{"compound": "Sr3Fe2TeO9", "space_group": "P-3c1", "method": "r2SCAN+U", "computed least direct gap [eV]": 3.05, "computed band gap with spin-orbit coupling [eV]": 3.04}